Simulation summary

compound, system, theory, remark, E_diss at 0 K [eV]
gas-phase dissociation ZrCl3(OiPr)⁺ → ZrCl2(OiPr)⁺ + Cl, -, ωB97M-V//ωB97X-D3(BJ), not checked against measurements, 1.91
the gas-phase dissociation Mo(PF3)2⁺ → Mo(PF3)⁺ + PF3, -, ωB97M-V//ωB97X-D3(BJ), not checked against measurements; a ground state's spin is unsure, 0.86
gas-phase dissociation SiF3(dmp)⁺ (rearranged) → SiF3 + dmp⁺ (rearranged), dmp: 3-dimethylaminopropyl, ωB97M-V//ωB97X-D3(BJ), not checked against measurements, 1.52
OH elimination from gaseous Cu(OH)2⁺ yielding Cu(OH)⁺, -, ωB97M-V//ωB97X-D3(BJ), not checked against measurements, 1.89
gas-phase dissociation SiCl2(SMe)⁺ → SiCl(SMe)⁺ + Cl, -, ωB97M-V//ωB97X-D3(BJ), not checked against measurements, 4.51
the gas-phase dissociation RhCp(CO)(NMe3)⁺ → RhCp(CO)⁺ + NMe3, -, ωB97M-V//ωB97X-D3(BJ), not checked against measurements, 2.15
fragmentation of gaseous AsN⁺ to As⁺ and neutral N, parent molecule: arsenic mononitride, ωB97M-V//ωB97X-D3(BJ), not checked against measurements; an atom's spin-orbit lowering may be too small, 3.12
gas-phase dissociation Sb(NMe2)⁺ → Sb + NMe2⁺, -, ωB97M-V//ωB97X-D3(BJ), "not checked against measurements; a ground state's spin is unsure; the ion is taken intact, though it has a lower isomer", 3.85
gas-phase dissociation BCl2(NEt2)⁺ → BCl(NEt2) + Cl⁺, -, ωB97M-V//ωB97X-D3(BJ), not checked against measurements, 9.37
SiH3 elimination from gaseous Ge(SiH3)2⁺ yielding Ge(SiH3)⁺, -, ωB97M-V//ωB97X-D3(BJ), not checked against measurements, 2.18
reaction ReOF5⁺(g) → ReF5(g) + O⁺(g), -, ωB97M-V//ωB97X-D3(BJ), not checked against measurements, 5.48
gas-phase dissociation GaMe2(dmp)⁺ → GaMe2⁺ + dmp, dmp: 3-dimethylaminopropyl, ωB97M-V//ωB97X-D3(BJ), not checked against measurements, 2.40
gas-phase dissociation AlMe(SiH3)⁻ → Al(SiH3)⁻ + CH3, -, ωB97M-V//ωB97X-D3(BJ), not checked against measurements, 2.82
the gas-phase dissociation MnBr2⁺ → MnBr + Br⁺, -, ωB97M-V//ωB97X-D3(BJ), not checked against measurements; spin-contaminated, 5.37
dissociation of gas-phase SnCl2(OH)⁺ into SnCl(OH)⁺ and Cl, -, ωB97M-V//ωB97X-D3(BJ), not checked against measurements, 3.06
the gas-phase dissociation GaCl(NH2)2⁺ → GaCl(NH2)⁺ + NH2, -, ωB97M-V//ωB97X-D3(BJ), not checked against measurements, 1.85